orthorhombic K2PdF3Br [Amm2, orthorhombic]
functional: HSE06
calculated smallest direct gap: 2.669 eV

CdAs2O6 [P-31m]
functional: r2SCAN
calculated smallest direct gap: 3.365 eV